Calculated properties

Calculations on the beta-bismuth fluoride (100) surface (13.0 Å film) with r2SCAN+D4 yield an ionization energy of 7.6 eV.
In the lab, CdSe (wurtzite, P63mc) shows an ionisation energy of 6.62 eV (photothreshold). With HSE06@PBE, we obtain for the hexagonal cadmium selenide (10-10) surface (11.2 Å film) an ionization energy of 6.2 eV.
Calculations on the Cd2SeTe (100) surface (Pmn21, #31) (8.9 Å film) with r²SCAN yield an ionization energy of 5.8 eV.
With HSE, we obtain for the thallous bromide (11-20) surface (P63/mmc, #194) (11.2 Å film) an ionization energy of 5.6 eV.
With GGA-PBEsol, we obtain for the (110) surface of KNa2Sb (Fm-3m) (10.9 Å film) an ionization energy of 3.2 eV.
With DFT-LDA, we obtain for the SrMg2F6 (11-20) surface (P-31m, #162) (10.5 Å film) an ionization energy of 8.7 eV.
With HLE16, we obtain for the copper niobate (100) surface (P-1, #2) (10.9 Å film) (remark: not the ground state) an ionization energy of 8.2 eV.
Calculations on the MgHgS2 (010) surface (Cm, #8) (6.2 Å film) with SCAN+rVV10 yield an ionization energy of 6.1 eV.